Calculated properties

Crystal; Symmetry; Method; Formation energy [eV/atom]
Ca3Sn4Y3; No. 38; r²SCAN; -0.74
Al2Ta3; No. 213; r²SCAN; -0.30
Al3Pt2Ru; No. 123; r²SCAN; -0.98
Hf2WZn; No. 123; r²SCAN; -0.10
O7P2Ti; No. 14; r²SCAN; -2.68
Er2O2S; P-3m1; r²SCAN; -3.58
FeMn2Pd8; No. 12; r²SCAN; -0.29
Fe2Mg3Y2; No. 65; r²SCAN; 0.04